Simulation summary

PBEsol predicts that Tl substituting for Cd in Cu2CdSiSe4 in I-4 (1 in 4) has an a-axis lattice constant of 5.624 Å, a cell parameter along the c axis of 11.36 Å, a mean dopant–neighbour distance over the 4 closest atoms of 2.802 Å and a change in cell volume per atom of 1.620 %.
PBE predicts that a Sn(In) center (next to 2 N) in In4 N1 P2 Sb1 in Pmm2 (doped with 25% tin) has an a-axis lattice constant of 4.125 Å, a b lattice parameter of 4.274 Å, a cell parameter along the c axis of 11.76 Å, a mean dopant–neighbour distance over the 2 closest atoms of 2.312 Å and a change in cell volume per atom of 1.125 %.
PBEsol gives a 2D sheet of Bi2 Ge1 Te4 (biaxial strain ε∥ = +1%) an a-axis lattice constant of 4.298 Å and a thickness d from the bottommost to the topmost atom of 11.01 Å.
PBEsol predicts that ordered Ta₀.₅Nb₀.₅Co₃ in P4/mmm has an a-axis lattice constant of 5.070 Å, a cell parameter along the c axis of 3.585 Å, a mass density of 11.30 g/cm^3, a mean NN distance of 2.533 Å and an average distance d_avg from Nb to the 12 nearest atoms of 2.534 Å.
LDA predicts that a Sb(S) center in Be1 Cd1 S1 Se1 in R3m (1/7 substitution) has an a-axis lattice constant of 3.824 Å, a cell parameter along the c axis of 19.43 Å, a mean separation between the doped site and its nearest neighbour (NN) of 2.313 Å and a change in cell volume per atom of 2.358 %.
PBEsol gives Al1 Ru3 Si1 Y1 in P-6m2 an a-axis lattice constant of 5.483 Å and a cell parameter along the c axis of 3.721 Å.
PBE+D3(BJ) gives InGaSe2 in R3m an a-axis lattice constant of 3.894 Å, a cell parameter along the c axis of 24.34 Å, a mass density of 5.338 g/cm^3, a mean NN distance of 2.570 Å and a mean interlayer spacing ⟨d⟩ of 8.115 Å.
PBE gives a slab model of the (11-20) surface of ordered Cd₀.₅Hg₀.₅S (t_film ≈ 8 Å, surface ∥ parent {110}_cubic) an a-axis lattice constant of 7.292 Å, a b lattice parameter of 7.305 Å, a mean NN distance of 2.508 Å and a thickness d from the bottommost to the topmost atom of 6.796 Å.
PBEsol gives an In(Sn) center (site 1 of 2) in Ag3 Cu3 Sn2 in Pmm2 (doped with 25% indium) an a-axis lattice constant of 4.475 Å, a b lattice parameter of 5.789 Å, a cell parameter along the c axis of 4.958 Å, a mean dopant–neighbour distance over the 12 closest atoms of 2.865 Å and a change in cell volume per atom of -0.511 %.
LDA predicts that a Hg(Al) center (next to 4 P) in ordered AlP₀.₇₅As₀.₂₅ in Amm2 ((001)-oriented, in-plane biaxial strain of -1.2%, 1 of 16 sites doped) has an a-axis lattice constant of 3.838 Å, a b lattice parameter of 7.675 Å, a cell parameter along the c axis of 11.24 Å, a mean dopant–neighbour distance over the 4 closest atoms of 2.510 Å and a change in cell volume per atom of 1.111 %.
PBE gives O1 S3 Zn4 in P-43m an a-axis lattice constant of 5.241 Å.
PBE predicts that P substituting for Sb (site 5 of 5) in Ga4Al4As3Sb5 in P1 (1 in 10) has an a-axis lattice constant of 4.230 Å, a b lattice parameter of 7.325 Å, a cell parameter along the c axis of 14.54 Å, a mean dopant–neighbour distance over the 4 closest atoms of 2.457 Å and a change in cell volume per atom of -2.413 %.